IrSn$_2$ in Fm-3m by hybrid DFT (HSE06) (remark: doubtful: it includes the strain energy of another functional's geometry) → formation energy per atom -0.38 eV/atom
MgCd2Te3 in Cc by hybrid DFT (HSE06) → formation energy per atom -0.73 eV/atom
Sn$_3$Ge$_6$C in R3m by DFT (r2SCAN) (remark: doubtful: it includes the strain energy of another functional's geometry) → formation energy per atom 0.43 eV/atom
Cd$_2$PbSiSb$_4$ in I-42m by PET-OMat-S (machine-learned potential) → formation energy per atom 0.09 eV/atom